Relaxed structures from a DFT study of these cases:
- (cyclopentadienyl)tris(dimethylamido)hafnium adsorbed on a full inhibitor layer of octylphosphonic acid (bound by OctPO3H2 + NH2* → PC8H18O3* + NH3; 4.3 per nm²) on amorphous Si3N4 with 4.3 NH2 and 4.3 NH per nm²
- the reaction [C8H17O3P]H* + HfCp(NMe2)3 → [C8H17O3P]Hf(C5H5)(NMe2)2* + HNMe2 (HfCp(NMe2)3 = (cyclopentadienyl)tris(dimethylamido)hafnium) at a full inhibitor layer of octylphosphonic acid (bound by OctPO3H2 + NH2* → PC8H18O3* + NH3; 4.3 per nm²) on amorphous Si3N4 with 4.3 NH2 and 4.3 NH per nm²
- the reaction N-H* + HfCp(NMe2)3 → N-Hf(C5H5)(NMe2)2* + HNMe2 (HfCp(NMe2)3 = (cyclopentadienyl)tris(dimethylamido)hafnium) at a full inhibitor layer of octylphosphonic acid (bound by OctPO3H2 + NH2* → PC8H18O3* + NH3; 4.3 per nm²) on amorphous Si3N4 with 4.3 NH2 and 4.3 NH per nm²
- (cyclopentadienyl)tris(dimethylamido)hafnium adsorbed on a full inhibitor layer of octylphosphonic acid (bound by OctPO3H2 + NH2* → PC8H18O3* + NH3; 4.3 per nm²), less one molecule per cell, on amorphous Si3N4 with 4.3 NH2 and 4.3 NH per nm²
- the reaction [C8H17O3P]H* + HfCp(NMe2)3 → [C8H17O3P]Hf(C5H5)(NMe2)2* + HNMe2 (HfCp(NMe2)3 = (cyclopentadienyl)tris(dimethylamido)hafnium) at a full inhibitor layer of octylphosphonic acid (bound by OctPO3H2 + NH2* → PC8H18O3* + NH3; 4.3 per nm²), less one molecule per cell, on amorphous Si3N4 with 4.3 NH2 and 4.3 NH per nm²
- the reaction N-H* + HfCp(NMe2)3 → N-Hf(C5H5)(NMe2)2* + HNMe2 (HfCp(NMe2)3 = (cyclopentadienyl)tris(dimethylamido)hafnium) at a full inhibitor layer of octylphosphonic acid (bound by OctPO3H2 + NH2* → PC8H18O3* + NH3; 4.3 per nm²), less one molecule per cell, on amorphous Si3N4 with 4.3 NH2 and 4.3 NH per nm²

They can include metastable forms and reference structures, such as a clean host or a free molecule. Learned potentials proposed many of the starting structures, and made any amorphous part.

A slab (C40H108N41O15P5Si31), relaxed in r2SCAN+rVV10 with the first 39 atoms held:
240
Lattice="10.7284 0 0 0.5929 10.8538 0 0 0 32.5" pbc="T T F"
H 2.188 4.547 6
H 5.754 2.33 6.18
H 10.494 4.261 6.169
H 3.997 7.335 6.398
H 6.981 8.052 6.418
H 3.483 2.948 6.589
H 6.258 10.457 6.727
H 5.228 4.859 6.786
Si 1.007 4.577 6.898
H 1.956 8.568 7.009
H 10.335 1.802 7.179
N 3.734 6.919 7.282
Si 5.192 1.868 7.478
N 3.711 2.662 7.536
N 8.811 6.255 7.483
H 2.967 10.382 7.474
N 5.474 0.144 7.553
H 8.732 0.884 7.606
H 11.187 8.916 7.608
N 0.959 6.191 7.706
Si 7.428 7.49 7.714
N 8.138 0.096 7.828
Si 4.791 5.75 7.882
Si 2.231 7.385 7.867
N 10.335 8.554 8.019
N 1.193 3.546 8.275
Si 10.277 6.88 8.401
N 3.258 10.443 8.433
Si 10.619 2.415 8.501
N 6.178 6.616 8.522
Si 6.697 0.455 8.707
N 6.376 2.136 8.839
Si 2.889 3.427 8.774
Si 9.291 9.658 8.783
Si 8.696 4.95 8.914
N 7.897 8.588 8.904
N 9.094 3.269 8.985
N 3.942 4.813 9.137
N 2.371 7.853 9.543
Si 2.26 0.794 9.618
N 0.539 1.147 9.562
Si 3.485 9.255 9.623
N 9.797 5.964 9.794
Si 7.482 3.039 9.864
N 7.275 4.749 9.89
N 3.078 2.259 9.998
N 4.979 8.646 10.022
Si 6.635 8.921 10.032
Si 6.418 6.203 10.216
N 7.099 10.532 10.332
N 9.632 10.55 10.307
Si 3.942 5.064 10.833
N 3.389 10.535 10.811
Si 10.498 0.316 10.892
Si 1.978 7.028 11.073
N 7.015 7.602 11.104
N 2.297 5.317 11.234
N 5.001 6.285 11.211
N 7.75 2.528 11.524
Si 10.02 5.755 11.464
Si 8.409 10.35 11.5
Si 3.658 2.452 11.628
Si 4.716 7.928 11.629
N 0.928 9.714 11.602
N 4.657 3.788 11.672
N 0.393 7.061 11.727
N 10.519 4.139 11.859
N 4.746 1.24 12.143
N 3.022 7.964 12.119
Si 4.385 10.701 12.247
N 10.463 1.384 12.277
Si 9.421 2.793 12.317
Si 10.613 8.57 12.32
N 8.963 8.87 12.33
Si 1.455 4.26 12.355
N 8.733 6.067 12.538
Si 7.914 7.536 12.532
Si 6.423 1.742 12.589
N 2.195 2.704 12.564
H 4.776 4.144 12.637
N 5.237 9.26 12.626
Si 2.188 9.372 12.707
N 7.373 0.368 12.873
Si 1.275 1.396 13.222
H 8.434 5.39 13.234
N 2.908 10.819 13.274
H 5.345 9.112 13.631
O 1.535 5.039 13.828
N 0.892 8.687 13.845
H 7.944 10.773 13.779
O 9.105 3.144 13.868
O 7.092 7.619 13.935
O 6.14 2.48 14.034
O 4.098 5.114 14.036
H 1.108 7.797 14.288
H 0.66 9.385 14.627
O 0.827 1.656 14.781
P 2.825 5.107 14.792
O 7.534 4.637 14.904
O 3.856 1.854 14.995
H 2.942 7.414 15.144
P 5.358 1.817 15.285
P 8.707 3.671 15.302
H 10.067 5.636 15.324
O 5.882 0.414 15.476
H 3.138 3.067 15.461
H 7.184 5.363 15.521
P 6.896 7.916 15.48
O 5.695 8.914 15.516
H 5.96 9.937 15.544
H 8.47 9.731 15.601
H 3.008 0.797 15.725
O 2.652 3.919 15.791
C 2.601 6.584 15.773
H 10.939 4.238 15.947
O 11.257 10.365 15.868
P 0.856 0.668 16.048
C 9.978 4.754 15.968
H 1.543 6.731 16.013
H 9.206 8.185 16.046
C 8.304 8.797 16.144
O 2.341 0.211 16.221
O 8.443 2.542 16.207
O 6.641 6.641 16.201
H 5.109 3.834 16.468
C 5.583 2.877 16.71
H 4.473 6.312 16.81
H 6.639 3.044 16.889
H 0.962 2.705 17.123
C 3.439 6.572 17.054
H 3.777 8.694 17.064
C 0.485 1.761 17.405
H 10.134 1.929 17.414
C 9.596 5.143 17.407
H 8.603 5.611 17.421
H 10.652 7.024 17.479
H 8.203 0.233 17.627
C 7.982 9.1 17.62
H 3.983 1.757 17.681
H 3.062 5.793 17.725
C 3.411 7.925 17.75
H 6.939 9.429 17.695
C 4.94 2.224 17.939
H 9.514 4.231 18.007
H 0.875 5.64 17.997
H 2.375 8.197 17.989
C 10.603 6.086 18.052
H 8.048 8.172 18.197
C 8.846 10.183 18.247
H 5.596 1.413 18.277
H 9.898 9.874 18.258
H 2.073 1.032 18.679
C 1.028 1.344 18.769
H 3.902 3.9 18.799
H 6.168 4.768 18.764
H 5.283 7.661 18.773
C 4.247 7.931 19.02
C 4.704 3.206 19.083
H 4.673 10.044 19.123
H 0.48 0.479 19.157
H 1.437 3.381 19.261
H 0.561 8.322 19.432
C 5.92 4.016 19.524
C 10.286 6.426 19.504
H 6.797 3.359 19.607
H 9.265 6.821 19.574
H 7.29 10.755 19.608
H 8.556 1.634 19.674
C 0.943 2.521 19.735
H 3.885 7.146 19.698
C 8.356 10.492 19.656
C 4.218 9.266 19.753
H 4.328 2.643 19.945
H 10.625 2.815 19.881
H 3.174 9.57 19.899
H 10.298 5.508 20.106
H 1.549 7.022 20.07
C 0.534 7.441 20.087
C 8.514 0.766 20.347
H 8.409 9.585 20.274
H 9.554 0.465 20.525
H 6.829 6.49 20.594
H 4.713 5.243 20.814
H 2.59 1.808 20.896
C 5.666 4.699 20.863
H 5.975 8.964 20.965
C 1.611 2.264 21.076
C 4.915 9.212 21.105
H 4.649 0.47 21.346
H 2.3 4.284 21.258
H 7.732 5.153 21.281
C 6.759 5.66 21.31
H 1.205 9.777 21.304
H 6.845 1.494 21.491
C 10.92 7.894 21.498
H 9.898 8.291 21.508
H 5.528 3.927 21.632
C 7.881 1.176 21.668
H 1.038 1.526 21.652
H 8.708 3.157 21.719
H 4.488 8.386 21.688
C 1.807 3.534 21.893
C 4.791 10.497 21.911
C 1.144 8.958 22.031
H 3.73 10.747 22.018
H 2.155 8.539 22.096
H 0.833 3.96 22.167
H 10.916 7.031 22.176
H 7.818 0.3 22.326
C 8.628 2.291 22.388
H 7.71 8.01 22.494
H 9.656 1.968 22.59
C 6.52 6.212 22.71
H 5.553 6.726 22.732
H 3.594 2.834 22.852
C 2.651 3.319 23.141
H 3.456 5.306 23.19
H 8.584 6.653 23.202
C 7.616 7.159 23.175
H 6.491 10.154 23.215
H 10.461 9.976 23.321
C 5.431 10.402 23.289
H 6.434 5.377 23.414
C 0.721 9.511 23.384
H 6.919 3.013 23.503
C 7.95 2.7 23.687
H 1.422 10.265 23.75
H 4.752 0.488 23.84
H 2.146 2.617 23.817
C 2.967 4.611 23.883
H 4.952 9.619 23.885
H 0.663 8.717 24.133
H 8.467 3.529 24.175
H 2.031 5.093 24.19
H 7.414 7.554 24.172
H 7.916 1.864 24.39
H 4.799 3.913 24.806
C 3.859 4.39 25.097
H 4.105 5.329 25.597
H 3.374 3.739 25.828

A slab (C43H115HfN45O12P4Si31), relaxed in r2SCAN+rVV10 with the first 39 atoms held:
251
Lattice="10.7284 0 0 0.5929 10.8538 0 0 0 35" pbc="T T F"
H 2.188 4.547 6
H 5.754 2.33 6.18
H 10.494 4.261 6.169
H 3.997 7.335 6.398
H 6.981 8.052 6.418
H 3.483 2.948 6.589
H 6.258 10.457 6.727
H 5.228 4.859 6.786
Si 1.007 4.577 6.898
H 1.956 8.568 7.009
H 10.335 1.802 7.178
N 3.734 6.919 7.282
Si 5.192 1.868 7.478
N 3.711 2.662 7.536
N 8.811 6.255 7.483
H 2.967 10.382 7.474
N 5.474 0.144 7.553
H 8.732 0.884 7.606
H 11.187 8.916 7.608
N 0.959 6.191 7.706
Si 7.428 7.49 7.714
N 8.138 0.096 7.828
Si 4.791 5.75 7.882
Si 2.231 7.385 7.867
N 10.335 8.554 8.019
N 1.193 3.546 8.275
Si 10.277 6.88 8.401
N 3.258 10.443 8.433
Si 10.619 2.415 8.501
N 6.178 6.616 8.522
Si 6.697 0.455 8.707
N 6.376 2.136 8.839
Si 2.889 3.427 8.774
Si 9.291 9.658 8.783
Si 8.696 4.95 8.914
N 7.897 8.588 8.904
N 9.094 3.269 8.985
N 3.942 4.813 9.137
N 2.371 7.853 9.543
Si 2.257 0.791 9.618
N 0.538 1.143 9.555
Si 3.484 9.255 9.628
Si 7.484 3.038 9.849
N 9.801 5.964 9.795
N 7.274 4.748 9.887
N 3.087 2.252 9.987
N 4.979 8.651 10.033
Si 6.636 8.918 10.034
Si 6.417 6.202 10.215
N 7.097 10.53 10.333
N 9.631 10.532 10.308
Si 3.943 5.071 10.834
N 3.378 10.536 10.824
Si 10.491 0.316 10.885
Si 1.985 7.038 11.083
N 7.015 7.597 11.104
N 5 6.29 11.213
N 2.306 5.328 11.261
N 7.747 2.496 11.483
Si 10.03 5.756 11.466
Si 8.407 10.33 11.503
Si 3.669 2.456 11.608
Si 4.726 7.932 11.645
N 0.927 9.719 11.602
N 4.671 3.789 11.654
N 0.4 7.065 11.738
N 10.534 4.136 11.861
N 3.028 7.98 12.124
N 4.742 1.245 12.151
N 10.462 1.39 12.26
Si 9.396 2.807 12.326
Si 10.609 8.573 12.321
N 8.953 8.849 12.336
Si 4.379 10.71 12.262
Si 1.461 4.261 12.369
Si 6.43 1.734 12.525
N 2.219 2.709 12.54
N 8.739 6.05 12.542
Si 7.898 7.504 12.545
H 4.8 4.131 12.619
N 5.235 9.274 12.642
Si 2.189 9.39 12.706
N 7.362 0.359 12.863
Si 1.272 1.421 13.176
H 8.548 5.308 13.218
N 2.902 10.841 13.302
H 5.458 9.144 13.626
N 0.892 8.718 13.847
H 7.954 10.808 13.791
O 6.206 2.566 13.929
N 8.953 3.321 13.889
O 1.495 4.968 13.884
O 6.999 7.57 13.904
O 4.048 5.129 14.051
H 1.089 7.844 14.325
H 8.155 2.934 14.368
H 9.715 3.516 14.525
H 0.669 9.445 14.586
O 0.83 1.845 14.697
P 2.795 5.074 14.838
H 9.402 7.587 15.039
H 2.7 7.377 15.154
H 9.038 9.306 15.243
O 4.134 1.889 15.287
P 5.652 1.955 15.335
P 7.142 7.837 15.489
O 6.345 0.639 15.575
H 3.307 3.108 15.599
C 8.87 8.311 15.67
O 6.19 9.065 15.706
H 6.518 10.036 15.681
O 2.694 3.89 15.848
C 2.495 6.536 15.824
O 0.589 10.545 15.786
P 0.687 0.987 16.026
H 2.917 1.133 16.071
H 5.837 4.199 16.052
H 1.441 6.573 16.13
O 6.774 6.653 16.274
H 7.281 3.277 16.427
C 6.187 3.242 16.456
O 2.127 0.826 16.607
H 4.462 6.545 16.709
H 10.613 3.089 16.757
H 9.426 1.789 16.94
H 3.327 8.818 16.864
C 3.425 6.68 17.033
H 10.521 8.367 17.01
C 10.473 2.062 17.109
C 9.435 8.246 17.087
H 9.241 7.254 17.508
H 8.848 10.279 17.484
C 3.267 8.063 17.658
H 3.207 5.893 17.763
H 4.599 2.938 17.871
C 5.69 3.037 17.886
C 8.904 9.325 18.023
H 8.056 4.652 18.083
H 2.262 8.164 18.093
H 5.311 8.312 18.24
H 6.085 2.093 18.283
H 7.88 9.081 18.332
H 2.122 2.754 18.426
H 5.659 5.124 18.415
H 3.936 10.493 18.397
C 0.118 1.977 18.595
H 0.891 3.975 18.689
C 4.322 8.404 18.703
C 6.073 4.189 18.81
H 0.429 0.961 18.856
H 10.798 9.791 18.901
C 1.205 2.965 18.987
C 7.571 4.367 19.024
H 9.952 2.184 19.19
C 9.802 9.483 19.244
C 4.133 9.821 19.239
H 8.01 3.409 19.338
H 6.193 10.416 19.368
H 9.869 5.999 19.522
H 4.296 7.679 19.528
H 9.939 8.508 19.724
H 8.454 0.574 19.751
H 4.195 1.579 19.797
H 5.605 4.021 19.787
H 7.433 6.381 19.755
H 3.227 9.857 19.862
C 5.317 10.365 20.027
C 7.862 5.424 20.081
H 3.465 3.792 20.316
C 9.28 10.484 20.264
C 9.339 5.613 20.404
C 1.493 2.952 20.479
H 2.197 4.975 20.545
C 4.447 0.89 20.611
H 9.792 4.638 20.626
H 8.325 10.128 20.672
H 6.502 1.555 20.824
H 1.821 1.951 20.781
H 5.587 9.68 20.84
C 2.538 3.984 20.87
H 10.635 0.192 21
H 0.566 3.144 21.035
H 7.332 5.153 21.004
H 0.813 7.255 21.056
H 3.55 0.827 21.233
C 5.601 1.445 21.432
H 9.039 7.496 21.385
C 10.25 10.756 21.407
C 9.553 6.551 21.585
H 6.659 7.973 21.692
H 9.017 1.916 21.803
H 5.367 2.426 21.856
C 11.014 6.819 21.911
H 10.428 9.828 21.966
H 4.693 5.095 22.163
H 0.8 5.894 22.179
H 3.681 9.488 22.21
H 5.844 0.772 22.262
C 9.177 0.986 22.365
C 2.842 4.024 22.36
H 3.292 6.113 22.412
H 9.055 6.126 22.464
H 5.105 7.607 22.464
C 6.175 7.703 22.643
H 3.3 3.076 22.666
C 3.762 5.176 22.737
H 11.119 7.513 22.749
H 8.197 0.708 22.769
H 1.905 4.1 22.928
H 6.56 6.706 22.915
H 8.349 9.179 22.893
H 0.4 1.548 23.128
C 3.425 9.715 23.234
H 3.122 1.061 23.334
C 10.153 1.233 23.506
N 6.45 8.672 23.677
C 2.86 0.14 23.83
C 7.885 8.844 23.832
H 10.317 0.321 24.087
H 2.923 7.718 24.085
H 8.377 7.9 24.116
H 9.791 2.006 24.188
C 4.076 5.236 24.225
C 3.027 8.784 24.22
H 4.617 4.345 24.547
H 4.69 6.103 24.477
H 4.586 1.993 24.574
H 8.119 9.587 24.596
H 6.32 2.307 24.68
H 3.158 5.295 24.817
Hf 5.273 9.65 25.026
C 2.473 0.006 25.186
C 5.455 1.886 25.22
C 2.801 9.492 25.428
N 5.678 0.506 25.588
H 6.676 6.886 25.77
H 2.401 0.809 25.905
H 7.744 0.781 25.981
H 5.298 2.52 26.109
H 2.489 9.058 26.366
C 6.826 0.429 26.478
C 6.275 7.183 26.74
N 5.65 8.482 26.654
H 7.584 10.26 26.817
H 5.565 6.405 27.066
H 6.681 1.062 27.367
H 7.102 7.184 27.467
C 5.142 8.912 27.94
H 4.696 9.909 27.872
H 4.375 8.226 28.335
H 5.945 8.968 28.691

A slab (C43H115HfN45O12P4Si31), relaxed in r2SCAN+rVV10 with the first 39 atoms held:
251
Lattice="10.7284 0 0 0.5929 10.8538 0 0 0 35" pbc="T T F"
H 2.188 4.547 6
H 5.754 2.33 6.18
H 10.494 4.261 6.169
H 3.997 7.335 6.398
H 6.981 8.052 6.418
H 3.483 2.948 6.589
H 6.258 10.457 6.727
H 5.228 4.859 6.786
Si 1.007 4.577 6.898
H 1.956 8.568 7.009
H 10.335 1.802 7.178
N 3.734 6.919 7.282
Si 5.192 1.868 7.478
N 3.711 2.662 7.536
N 8.811 6.255 7.483
H 2.967 10.382 7.474
N 5.474 0.144 7.553
H 8.732 0.884 7.606
H 11.187 8.916 7.608
N 0.959 6.191 7.706
Si 7.428 7.49 7.714
N 8.138 0.096 7.828
Si 4.791 5.75 7.882
Si 2.231 7.385 7.867
N 10.335 8.554 8.019
N 1.193 3.546 8.275
Si 10.277 6.88 8.401
N 3.258 10.443 8.433
Si 10.619 2.415 8.501
N 6.178 6.616 8.522
Si 6.697 0.455 8.707
N 6.376 2.136 8.839
Si 2.889 3.427 8.774
Si 9.291 9.658 8.783
Si 8.696 4.95 8.914
N 7.897 8.588 8.904
N 9.094 3.269 8.985
N 3.942 4.813 9.137
N 2.371 7.853 9.543
Si 2.257 0.791 9.618
N 0.538 1.144 9.557
Si 3.485 9.255 9.627
Si 7.485 3.038 9.849
N 9.801 5.964 9.795
N 7.274 4.748 9.886
N 3.086 2.253 9.988
N 4.979 8.65 10.034
Si 6.636 8.916 10.035
Si 6.417 6.202 10.216
N 7.097 10.529 10.333
N 9.631 10.533 10.309
Si 3.942 5.072 10.834
N 3.382 10.536 10.821
Si 10.492 0.316 10.888
Si 1.983 7.039 11.084
N 7.017 7.595 11.103
N 4.999 6.291 11.213
N 2.305 5.329 11.261
N 7.749 2.498 11.484
Si 10.028 5.756 11.467
Si 8.407 10.329 11.503
Si 3.671 2.456 11.609
Si 4.723 7.932 11.646
N 0.925 9.717 11.601
N 4.671 3.79 11.655
N 0.399 7.065 11.739
N 10.533 4.136 11.86
N 4.744 1.245 12.15
N 3.024 7.98 12.127
N 10.465 1.39 12.264
Si 9.398 2.806 12.328
Si 10.605 8.573 12.32
N 8.95 8.848 12.338
Si 4.381 10.708 12.258
Si 1.46 4.261 12.366
Si 6.434 1.734 12.525
N 2.22 2.711 12.539
N 8.739 6.049 12.544
Si 7.895 7.502 12.548
H 4.802 4.134 12.619
N 5.236 9.273 12.642
Si 2.186 9.39 12.707
N 7.368 0.361 12.863
Si 1.277 1.422 13.179
H 8.548 5.307 13.22
N 2.902 10.841 13.291
H 5.447 9.141 13.628
N 0.881 8.728 13.85
H 7.95 10.806 13.788
O 6.211 2.561 13.934
N 8.961 3.321 13.893
O 1.49 4.963 13.884
O 6.993 7.563 13.905
O 4.04 5.157 14.045
H 1.073 7.859 14.339
H 8.179 2.916 14.385
H 9.731 3.523 14.517
H 0.635 9.459 14.578
O 0.861 1.829 14.715
P 2.79 5.085 14.835
H 2.68 7.385 15.15
H 9.37 7.533 15.115
H 9.008 9.26 15.233
O 4.118 1.886 15.255
P 5.639 1.929 15.321
O 6.304 0.597 15.539
P 7.106 7.809 15.496
H 3.308 3.108 15.58
C 8.83 8.287 15.704
O 6.146 9.03 15.716
H 6.473 10 15.673
O 2.71 3.9 15.845
C 2.461 6.545 15.818
O 11.197 10.582 15.77
H 2.985 0.97 15.931
P 0.756 0.904 16.008
H 5.801 4.145 16.101
H 1.399 6.576 16.093
O 6.726 6.616 16.262
O 2.216 0.49 16.37
C 6.156 3.182 16.486
H 7.249 3.233 16.481
H 10.506 2.917 16.717
H 4.401 6.586 16.755
H 3.196 8.839 16.899
C 3.353 6.702 17.052
C 9.375 8.293 17.131
H 10.467 8.347 17.055
C 0.13 2.036 17.262
H 8.833 10.366 17.348
H 9.129 7.345 17.621
H 9.98 1.57 17.716
C 3.155 8.076 17.685
H 4.565 2.632 17.825
H 3.129 5.907 17.77
H 2.145 2.527 17.872
C 5.619 2.924 17.896
C 8.909 9.473 17.98
H 0.835 4.572 18.15
H 2.148 8.146 18.121
H 7.737 4.727 18.246
H 6.145 2.071 18.342
C 1.152 2.461 18.321
H 5.208 4.985 18.302
H 5.191 8.381 18.258
H 7.903 9.283 18.375
H 3.777 10.516 18.485
C 4.204 8.43 18.733
H 10.871 9.954 18.675
C 5.722 4.152 18.793
C 0.83 3.812 18.944
H 1.218 1.691 19.096
C 9.886 9.748 19.117
C 7.133 4.6 19.151
H 6.842 6.726 19.225
C 3.986 9.826 19.309
H 8.725 0.949 19.396
H 10.546 3.816 19.366
H 6.045 10.408 19.442
H 4.21 7.683 19.537
H 2.852 4.145 19.561
H 5.181 3.954 19.726
H 10.014 8.841 19.723
H 7.618 3.824 19.761
H 1.578 6.313 19.807
H 3.983 1.561 19.877
C 7.095 5.917 19.921
H 3.087 9.829 19.94
C 8.9 0.058 20.015
C 1.85 4.189 20.008
H 9.2 6.412 19.967
C 5.169 10.363 20.102
H 8.535 10.7 20.503
H 0.223 0.32 20.613
H 6.378 1.576 20.644
C 1.637 5.568 20.613
H 6.271 5.876 20.647
C 4.322 0.896 20.681
C 8.373 6.252 20.673
H 1.841 3.434 20.804
H 9.895 2.518 20.935
H 5.434 9.67 20.912
H 7.988 8.352 20.966
C 9.955 0.378 21.07
H 0.671 5.602 21.13
H 3.716 5.876 21.052
H 8.666 5.389 21.289
H 2.447 8.068 21.284
H 3.488 0.842 21.393
C 5.551 1.489 21.354
C 2.752 5.965 21.571
C 8.219 7.469 21.576
C 9.795 1.751 21.712
H 5.362 2.486 21.753
H 10.325 7.926 21.814
H 10.535 10.458 21.848
H 8.781 1.86 22.113
C 2.607 7.377 22.121
H 5.889 0.864 22.186
H 7.347 7.316 22.223
H 4.726 7.788 22.317
H 1.109 1.825 22.423
H 6.682 4.47 22.401
H 2.79 5.25 22.404
C 9.448 7.729 22.433
H 1.707 7.436 22.74
C 10.827 1.988 22.805
C 3.818 7.827 22.925
H 3.475 2.944 23.037
H 5.067 4.478 23.122
H 9.675 6.857 23.055
H 9.307 8.585 23.097
H 10.788 3.004 23.204
H 7.953 0.034 23.308
C 6.127 4.601 23.343
H 3.701 8.852 23.282
H 6.446 9.566 23.447
H 10.686 1.296 23.64
H 6.282 5.647 23.656
H 3.381 0.386 23.78
H 8.618 3.818 23.78
H 3.979 7.185 23.796
C 3.449 2.587 24.056
C 7.808 0.313 24.365
C 3.39 1.234 24.448
N 6.581 3.678 24.359
H 8.254 1.301 24.504
C 6.444 9.842 24.516
N 6.404 0.304 24.732
C 7.974 3.97 24.661
H 5.419 9.774 24.879
H 8.098 5.021 24.969
H 7.035 9.073 25.039
H 8.98 10.453 24.973
C 3.47 3.385 25.225
Hf 5.643 2.112 25.318
H 3.528 4.463 25.257
H 8.347 3.34 25.47
C 3.373 1.187 25.861
C 3.418 2.519 26.345
H 3.349 0.295 26.471
N 6.566 2.247 27.131
H 6.12 4.301 27.219
H 7.182 0.263 27.376
H 3.423 2.818 27.382
C 7.125 1.192 27.946
C 6.515 3.501 27.854
H 7.516 3.813 28.186
H 8.139 1.449 28.289
H 6.521 1.005 28.848
H 5.881 3.438 28.753
